First-principles data

| crystal | symmetry | case | theory | remark | result |
|---|---|---|---|---|---|
| GaAlP2 | R3m | (11-20) surface, 3.9 Å film | RPBE | - | specific surface energy 0.6 J m⁻² |
| Al2 Ga3 P1 Sb4 | Imm2, orthorhombic | (100) surface, 4.2 Å film | DFT (PBEsol) | - | conduction band minimum below the vacuum level 4.3 eV |
| CuGaTe₂ (copper gallium telluride) | R3m, rhombohedral | - | revPBE | doubtful: the average over energy may be far from the value at the Fermi level itself, and can even change the other way | density of states N(E) averaged over approximately E_F ± 0.4 eV 0.189 states/eV per atom |
| In3GaSe3S | P3m1 | Ge substituting for Ga, 1 in 4 | SevenNet-l3i5 (machine-learned potential) | doubtful: it includes the strain energy of another functional's geometry | ΔE_sub 0.8 eV |
| P₂Se₃ (diphosphorus triselenide) | P2₁/c, monoclinic | nanosheet, 3 layers | PBE+D3(BJ) | - | valence band maximum below the vacuum level 5.2 eV |
| YOCl (yttrium oxychloride) | P4/nmm, tetragonal | (101) surface, 9.9 Å film | SCAN | - | conduction band minimum below the vacuum level 1.8 eV |
| Ga3 In1 S1 Se3 | P3m1, trigonal | substitutional Sn on the Ga site (site 1 of 3), 1 in 12 | r2SCAN+D3(BJ) | - | calculated largest eigenvalue gap in the neighborhood of the Fermi level 0.338 eV; calculated E_LUMO − E_HOMO 0.000 eV |
| Cs2 Cu1 F6 | Fm3̄m, cubic | substitutional O on the F site, 16.7% O | DFT (PBEsol) | doubtful | density of states N(E) averaged over approximately E_F ± 0.4 eV 0.806 states/eV per atom; M_tot per cell 0.000 μ_B; maximum local spin moment 0.000 μ_B; DOS spin polarization near E_F 14.42 % |
| Al6 Nb1 W1 | Cmmm, orthorhombic | neutral antisite Al on the Nb sublattice, 32-atom cell, from the pure elements | DFT (PBEsol) | - | formation energy E_f 2.4 eV |
| A15 Nb3Pt | Pm-3n | - | DFT (PBEsol) | doubtful | density of states N(E) averaged over approximately E_F ± 0.4 eV 1.041 states/eV per atom |
| CsCl-type MgAg | - | (110) surface, 7.0 Å film | DFT (PBEsol) | - | work function Φ 4.0 eV |
| ordered Si₀.₅Ge₀.₂₅Sn₀.₂₅ | P3m1, trigonal | (112̄0) surface, 6.2 Å film, hydrogen-capped | r2SCAN meta-GGA | doubtful: it includes the strain energy of another functional's geometry | surface energy γ relative to the bulk crystal and gas-phase H₂ 0.201 J m⁻² |
| Li2 Sn5 | P4/mbm, tetragonal | (100) surface, 5.1 Å film | r2SCAN meta-GGA | - | density of states N(E) averaged over approximately E_F ± 0.2 eV 0.393 states/eV per atom |
| wurtzite magnesium telluride | - | (101̄0) surface, 7.9 Å film | HSE06@PBE | - | conduction band minimum below the vacuum level 3.0 eV |
| ordered VS₁.₅Se₀.₅ | P3m1, trigonal | substitutional Te on the S site (site 3 of 3), 1 in 12 | AM05 | - | density of states N(E) averaged over approximately E_F ± 0.4 eV 0.636 states/eV per atom; DOS spin polarization near E_F -8.85 %; M_tot per cell 5.267 μ_B; maximum local spin moment 0.561 μ_B |
| Hf1 N2 V1 | P6̄m2, hexagonal | (112̄0) surface, 8.8 Å film | DFT (PBE) | - | calculated E_gap 0.0 eV |
| Be2 Cd1 Hg1 S4 | P3m1, trigonal | (112̄0) surface, 7.5 Å film | DFT (PBEsol) | - | calculated E_g^dir 1.827 eV |
| K₂PdCl₄ (potassium tetrachloropalladate) | P4/mmm, tetragonal | neutral K monovacancy, under +0.75% of biaxial strain in the (001) plane, 28-atom cell | DFT (PBEsol) | - | M_tot per cell 1 μ_B; maximum local spin moment 0.122 μ_B |
| Al1 B4 Zr1 | Pmmm, orthorhombic | neutral Zr monovacancy, 24-atom cell | DFT (PBE) | - | average outward breathing displacement of the defect's nearest neighbours -0.025 Å; largest displacement of a host atom 0.058 Å |
| Mo2 S3 Se5 W2 | P3m1, trigonal | substitutional Cr on the Mo site (site 1 of 2), 1 in 6 | PBE+D3(BJ) | doubtful | unit cell dimension a 3.221 Å; cell length c 24.97 Å; average bond length at the dopant site (6 nearest neighbors) 2.386 Å; change in average atomic volume -0.680 % |
| Li₃Bi (lithium bismuthide) | - | (0001) thin film, about 8 Å thick | r2SCAN meta-GGA | - | calculated E_g^dir 1.326 eV |
| As1 Ga1 In1 P1 | R3m, rhombohedral | (112̄0) surface, 8.1 Å film | DFT (PBE) | - | conduction band minimum below the vacuum level 3.9 eV |
| Cd2 Te3 Zn1 | P3m1, trigonal | - | bond-order (force field) | - | cell volume per atom 32 A^3/atom |
| As1 Na2 Sb1 Zn2 | P4mm, tetragonal | neutral antisite Zn on the Na sublattice (9-fold site), 24-atom cell, from the pure elements | DFT (PBEsol) | - | formation energy E_f 1.9 eV |